First-principles data

Formula & Space group & System & Theory & Remark & Result \\
\hline
lanthanum bismuth manganese oxide (LaBiMnO6) & P-31c & - & r2SCAN & - & volume 13.8 Å³ per atom \\
Ti6W3Re3C12H & P-62m & without spin polarization & r2SCAN & - & density 10.54 g/cm³; cohesive energy 7.08 eV/atom; states at Fermi level 0.39 per eV per atom \\
Fe2Pt3Al & P21/m & (10-1) surface & r2SCAN & - & surface energy 2.02 J/m² \\
AgAu3Sc4O8 & P63/mmc & - & r²SCAN with spin-orbit coupling & - & spin splitting at the valence edge in r2SCAN 0.000 meV; linear coefficient of the valence edge's spin splitting in r2SCAN 0.00 eV Å; share of Rashba's pattern in the valence edge's spins in r2SCAN 0.00 %; spin splitting at the conduction edge in r2SCAN 0.000 meV; linear coefficient of the conduction edge's spin splitting in r2SCAN 0.00 eV Å \\
sodium praseodymium yttrium oxide (Na3Pr2YO6) & C2/m & (131)-oriented surface & band alignment in G0W0 (on r²SCAN's bands) & 4f levels left out & ionisation energy by G0W0 6.05 eV; electron affinity by G0W0 -0.41 eV; barrier for holes from silicon by G0W0 at the most stable face 0.12 eV; limiting barrier from silicon by G0W0 0.12 eV; barrier for electrons from silicon by G0W0 at the most stable face 5.03 eV \\
thallium titanium sulfide (TlTi3S6) & C2/m & - & r2SCAN & the magnetic order is undecided & largest atomic moment 0.35 μB; magnetisation 0.04 T; size of the spin polarisation at Fermi level 49 %; lead of parallel spins over the best other order 0.0 meV per magnetic atom \\
Lu2SCl4 & P-1 & - & r2SCAN & - & calculated band gap 3.87 eV \\
Mg3AsN & P63/mmc & - & r2SCAN & - & density 3.48 g/cm³; energy above competing phases 94 meV/atom; cohesive energy 3.36 eV/atom \\
(010) wurtzite-derived orthorhombic SnZnN2 surface & Pna21 & - & r2SCAN & - & adsorption energy of whole NH3 in r2SCAN -1.53 eV \\
samarium platinum germanide (SmPt2Ge) & Pnma & (101)-oriented surface & LDA & - & surface energy 1.39 J/m² \\
In4Sc6CuAg4Li5O20 & C2/m & - & DD-RSH-CAM with spin-orbit coupling & - & calculated band gap 4.21 eV \\
BaZn3Al2 intermetallic & Cmcm & - & r2SCAN & - & energy of formation -0.25 eV per atom \\
(001) Pt3AsTe2 surface & Cmcm & - & r2SCAN & - & surface energy 0.27 J/m² \\
RhGeRuTe3 & P21 & (001) surface & r²SCAN+rVV10 & - & work function 4.48 eV \\
lithium thallium fluoride (Li3TlF6) & P21/c & (101)-oriented surface & HSE06, as a correction to r²SCAN+rVV10 & about 0.5 eV less on a face of like energy & ionisation energy by HSE06 10.33 eV; electron affinity by HSE06 4.90 eV \\
sodium tantalum tungsten selenide (Na8Ta2WSe12) & Cc & - & r²SCAN+rVV10 & - & calculated band gap 1.44 eV \\
Hf2Y2O7 pyrochlore & - & - & r2SCAN & - & volume 12.9 Å³ per atom \\
actinium vanadium oxide (AcVO4) & I41/amd & Si_{V} center & derived from HSE06, and from the study of a defect (r²SCAN, against HSE06's band edges, with one trapped carrier's self-interaction removed) & - & distance of the dopant's acceptor level from the nearer band edge 1.77 eV \\
Be2Zr4Ge6TeS & P4mm & - & r2SCAN & - & density 6.54 g/cm³; energy above competing phases 73 meV/atom; cohesive energy 4.92 eV/atom; states at Fermi level 0.11 per eV per atom \\
antiperovskite BiMg3N & - & - & r2SCAN & - & volume 17.0 Å³ per atom \\
scandium indium oxide (ScInO2) & R-3m & - & r2SCAN & - & volume 14.3 Å³ per atom \\
β-ZnC2O4 & - & - & r2SCAN & - & net moment 0.00 μB per atom \\
nickel iridium oxide (Ni13Ir2O16) & R-3m & - & r²SCAN+U & - & density 7.79 g/cm³; energy above competing phases 100 meV/atom \\
Ca3GeSe3S & R3m & - & r²SCAN+rVV10 & - & calculated band gap 1.03 eV \\
strontium zinc oxide (SrZnO2) & Pnma & (012)-oriented surface & r2SCAN & - & surface energy 1.10 J/m² \\
magnesium aluminum selenide (Mg2Al2Se5) & C2 & - & r²SCAN+rVV10 & - & density 3.61 g/cm³; energy above competing phases 22 meV/atom; cohesive energy 3.94 eV/atom \\
(101) CaSrSiO4 surface & P21/c & - & r²SCAN+rVV10 & - & surface energy 1.11 J/m² \\
CaLaPb6 & Fm-3m & (111) surface, slab: large & RPBE & - & adsorption energy of H by RPBE 0.47 eV; adsorption energy of CO by RPBE -0.51 eV; adsorption energy of H less that of CO by RPBE 0.99 eV \\
Zr7C4N2S2 & P-3m1 & - & r2SCAN & - & net moment 0.00 μB per atom \\
CaHfB2O6 & R-3 & - & r²SCAN+U, scaled to measurement & - & energy of Mn²⁺'s emission from r2SCAN+U 2.27 eV \\
KTaN2 & R3 & - & r2SCAN & - & density 4.89 g/cm³; energy above competing phases 75 meV/atom; cohesive energy 5.64 eV/atom \\
CsBaHfTaO6 & Cmcm & - & r2SCAN & - & net moment 0.00 μB per atom \\